DFT results

DSH predicts that GaB4As4Sb [I-4, tetragonal] has a calculated band gap of 1.55 eV.
PBEsol gives Be2CuInTe4 [I-42m, tetragonal] a lowest optical phonon at the zone centre (negative if imaginary) of 66.92 cm⁻¹.
SCAN predicts that TiNi2P2 [I4/mmm, tetragonal] (in the unit cell of ScNi2P2) has a density of states within about 0.2 eV of the Fermi level of 0.413 states/eV per atom.
r²SCAN0 predicts that Cd4HgSe2Te3 [Imm2] has a volume of 32.1 Å³/atom.
AM05 gives GaB2NP2 [P3m1, trigonal] a mean electron effective mass of 0.24 m_e.
MACE-MPA-0 (machine-learned potential) predicts that W3VCN [Imm2, orthorhombic] has a bulk modulus of 290 GPa.
optB88-vdW gives Sr6Te2S3Se [C2, monoclinic] (remark: doubtful: it includes the strain energy of another functional's geometry) a formation energy of -2.16 eV/atom.
r²SCAN+D3(BJ)-ATM predicts that Al2TaNbO8 [Immm] has a mean electronic relative permittivity of 4.517 and a long-wavelength refractive index (mean over directions) of 2.125.